First-principles data

Compound; Space group; Method; Remark; Formation energy [eV per atom]; lab value
GeSe; P63/mmc; DFT-LDA; -; -0.15; GeSe (Pnma): formation enthalpy -50.3 kJ/mol, or -0.26066 eV/atom (298.15 K)
LaZrNO2; Pmma; SevenNet-l3i5 (machine-learned potential); -; -2.59; -
W4N3; I4/mmm; revTPSS; doubtful: it includes the strain energy of another functional's geometry; 0.05; -
VMoS2Te2; P-6m2; DFT (PBE); doubtful: it includes the strain energy of another functional's geometry; -0.47; -
SnO2; I4/m; DFT (PBEsol); -; -1.49; SnO2 (P42/mnm): formation enthalpy -577.6 kJ/mol (298 K)
Sn3Se4Te2; P3m1; optB88-vdW; -; -0.26; -
1T-WS2; P-3m1; AM05; doubtful: it includes the strain energy of another functional's geometry; -0.67; WS2 (P63/mmc): formation enthalpy -62 kcal/mol (298 K)
SrAg2Si2; I4/mmm; DFT-LDA; -; -0.38; -